With r²SCAN+rVV10, we obtain for a Cl atom (in Cl5W; bonded to W, and to Zr of the surface; one of 2 alike) of reacted WCl6 (split into Cl5W (on O and Zr) and Cl (on Zr)) on bare monoclinic ZrO2(-111) (coverage 0.75 per nm²) (remark: other products may be lower) a Cl–W bond length of 2.38 Å, a r(Cl_ads–Zr_surf) of 2.98 Å and a height h above the top non-H atom of the adsorbate-free slab of 1.7 Å.
With r²SCAN+rVV10, we obtain for a Cl atom (in Cl4W; bonded to W, and to Ti of the surface; one of 4 alike) of reacted WCl6 (split into Cl4W (on N and Ti) and 2 × Cl (on Ti)) on bare TiN(100) (coverage 0.86 per nm²) (remark: other products may be lower) a Cl–W bond length of 2.42 Å, a r(Cl_ads–Ti_surf) of 2.47 Å and a height h above the top non-H atom of the adsorbate-free slab of 2.4 Å.